TiWTe3S, freestanding sheet by DFT-PBEsol => N(E) within ~0.4 eV of EF 0.572 states/eV per atom, enthalpy of mixing from the two-dimensional end members W2Te3S and Ti2Te3S of the same structure type 21.67 meV per atom
CaMgTi4O8 in Amm2 by DFT-PBE => N(E) within ~0.4 eV of EF 0.429 states/eV per atom, spin polarisation near the Fermi level 6.26 %, largest single-site spin moment (m_max) 0.087 μ_B, excess enthalpy over a mechanical mixture of Cmcm CaTi2O4 and Cmcm MgTi2O4 10.28 meV per atom
Zr10Sn7 in P-31m, Pb_Sn (6-fold site), 1 in 14 by DFT (LDA) => N(E) within ~0.4 eV of EF 0.661 states/eV per atom
CsCl-type ScAl by DFT-PBEsol => N(E) within ~0.4 eV of EF 0.489 states/eV per atom, GH 45.46 GPa, modulus of elasticity (Hill average) 115.1 GPa, C11 99.53 GPa, C12 73.12 GPa, C44 97.03 GPa
CaCuP in P63/mmc by DFT (LDA) (remark: doubtful) => N(E) within ~0.4 eV of EF 0.138 states/eV per atom
InGaAsSb in P3m1, Pb_In (next to 1 As and 3 Sb), 1 in 8 by DFT-PBE => N(E) within ~0.4 eV of EF 0.128 states/eV per atom
ZrRuSi in P-62m by DFT-PBE (remark: doubtful) => N(E) within ~0.4 eV of EF 0.470 states/eV per atom
TaNbWS6 in Cm by r2SCAN+D3(BJ)-ATM (remark: doubtful: the average over energy may be far from the value at the Fermi level itself, and can even change the other way) => N(E) within ~0.4 eV of EF 0.321 states/eV per atom